{"formula": "beta-Ga2O3", "sg": "C2/m", "case": "In on Ga's site next to Li on Ga's site, charge -2, on the Ga site with 6 O at 1.94 to 2.07 Å, atom: O with 2 Ga at 1.81 to 1.97 Å, 1 Li at 2.10 Å and 1 In at 2.13 Å, 2.1 Å from the defect", "xc": "HSE06 ΔSCF on r2SCAN geometries", "remark": "such values missed their lab check", "O 1s core-level shift relative to the same site in the perfect crystal [eV]": -1.40, "O 1s core-level binding energy shift relative to the average over O sites in the perfect crystal [eV]": -1.30}
{"formula": "clean Cu2O(111) surface", "case": "etch step COF2(g) → COF (on 1 Cu and 1 O) + F (on 2 Cu), with the surface's Cu-Cu formed, and Cu-Cu, Cu-Cu, Cu-O and Cu-O parted (COF2 breaking its C-F bond), 1.24 nm² cell", "xc": "HSE06-D3(BJ)//r2SCAN+rVV10", "remark": "not checked against measurements; the path starts from an adduct; the reference surface relaxed to a lower form; the saddle covers only a later part of the step; the surface is metastable, as it has a lower form", "intrinsic activation energy (relative to the adsorbed reactant) [eV]": 0.18, "ΔETS (relative to the separated reactants) [eV]": -0.75, "max_(i<j) (Ej − Ei) along the reaction path [eV]": 0.18}
{"formula": "4H-SiC(000-1):H (1 ML H on the top C layer) after substitution of 3.1 H nm⁻² by Cl", "case": "0.98 nm² cell", "xc": "HSE06//r2SCAN+rVV10", "remark": "on the hexagonally stacked one of this polytype's two terraces; r2SCAN+rVV10 missed its lab check on level shifts", "surface-modification-induced change in vacuum level relative to the electrostatic potential at the slab center [eV]": 1.29}
{"formula": "amorphous In-Ga-Zn oxide (In:Ga:Zn = 2:1:3)", "case": "O atom (bonded to 3 In and 1 Zn; 3.24 Å from the defect) at interstitial H (charge -1; as H on metal; nearest metals Zn at 1.9 Å, In at 1.9 Å, Zn at 2.1 Å, Zn at 2.2 Å and In at 3.4 Å)", "xc": "HSE06 on r2SCAN geometries", "remark": "such values missed their lab check; a learned potential made the glass; usually not the lowest form at this charge; includes a lasting rearrangement of the glass", "¹⁷O quadrupolar coupling constant C_Q [MHz]": -1.01}